DFT results

- Cu3CrS4 [I-42m]: r2SCAN density of electronic states at ε_F 0.45 per eV per atom
- YAmN2 [R-3m, no. 166]: r2SCAN density of electronic states at ε_F 0.49 per eV per atom
- Zn2CrO4 [Imma]: r²SCAN+U density of electronic states at ε_F 0.17 per eV per atom
- CeMnGe [P4/nmm, no. 129]: r2SCAN density of electronic states at ε_F 0.32 per eV per atom
- Ho2In [P63/mmc]: r2SCAN density of electronic states at ε_F 0.91 per eV per atom
- Ba2Pd6AgGe [C2/m]: r2SCAN density of electronic states at ε_F 0.34 per eV per atom
- La6BiSe3S2 [C2/m, no. 12]: r²SCAN+rVV10 density of electronic states at ε_F 0.55 per eV per atom
- Y2Ir2ZnAl [Ibam, no. 72]: r2SCAN density of electronic states at ε_F 0.55 per eV per atom
- Sr2InBiN [P4/mmm, no. 123]: r²SCAN+rVV10 density of electronic states at ε_F 0.15 per eV per atom
- In3BiSe [P2_1/m, no. 11]: r²SCAN+rVV10 density of electronic states at ε_F 0.013 per eV per atom
- Rb10Au4Se [R-3m]: r2SCAN density of electronic states at ε_F 0.60 per eV per atom
- La6YMg2 [Fmmm, no. 69]: r2SCAN density of electronic states at ε_F 1.26 per eV per atom
- La2AuZn7 [P-4m2, no. 115]: r2SCAN density of electronic states at ε_F 0.78 per eV per atom
- Y3Ru2Cu [P4/mmm, no. 123]: r2SCAN density of electronic states at ε_F 0.53 per eV per atom
- Hf7B6C3 [Cmmm, no. 65]: r2SCAN density of electronic states at ε_F 0.19 per eV per atom
- Y2MgPd [P4/mmm, no. 123]: r2SCAN density of electronic states at ε_F 0.58 per eV per atom
- ordered Ba0.25Ca0.75Al2 [R3m, no. 160]: r2SCAN density of electronic states at ε_F 0.48 per eV per atom
- Ti5Co4Ir [P4/mmm]: r2SCAN density of electronic states at ε_F 0.53 per eV per atom
- Y3Sc [Pmmn, no. 59]: r2SCAN density of electronic states at ε_F 0.87 per eV per atom
- Co3GaGe2 [P6/mmm, no. 191]: r2SCAN density of electronic states at ε_F 0.34 per eV per atom
- ordered Ba0.5Sr0.5In2 [Imm2, no. 44]: r2SCAN density of electronic states at ε_F 0.20 per eV per atom
- La2RuAl3 [R-3m, no. 166]: r2SCAN density of electronic states at ε_F 0.67 per eV per atom
- Mg8NiIn5 [I-4, no. 82]: r2SCAN density of electronic states at ε_F 0.31 per eV per atom
- Ca5Pd6Ag [Immm, no. 71]: r2SCAN density of electronic states at ε_F 0.39 per eV per atom